According to r²SCAN, orthorhombic LuThGe2 [#63] has a density of 9.20 g/cm³, an energy above competing phases of 34 meV/atom, a cohesive energy of 5.35 eV/atom and a states at Fermi level of 0.36 per eV per atom.
At the GGA-PBEsol level, polar Dion–Jacobson phase CsNdNb2O7 shows a density of 5.75 g/cm³ and an energy above competing phases of 10 meV/atom.
At the r²SCAN level, monoclinic La5Se2S5 [#12] shows a density of 5.03 g/cm³, a cohesive energy of 5.72 eV/atom and a states at Fermi level of 0.155 per eV per atom.
At the r2SCAN+rVV10 level, cubic ScRhTe [#216] shows a density of 7.48 g/cm³, an energy above competing phases of -80 meV/atom and a cohesive energy of 5.38 eV/atom.
According to r2SCANh, triclinic TlLa16In14IrO48 [#2] has a density of 7.44 g/cm³.
According to r²SCAN, tetragonal MnFe3Al4 [#139] has a density of 5.35 g/cm³, an energy above competing phases of 61 meV/atom, a cohesive energy of 4.15 eV/atom and a states at Fermi level of 0.45 per eV per atom.
At the r²SCAN level, rhombohedral USc6C6 [#148] shows a density of 5.04 g/cm³, an energy above competing phases of 27 meV/atom and a cohesive energy of 6.38 eV/atom.
According to r²SCAN, orthorhombic Ni2GeSb [#51] has a density of 8.40 g/cm³, an energy above competing phases of 30 meV/atom, a cohesive energy of 4.16 eV/atom and a states at Fermi level of 0.48 per eV per atom.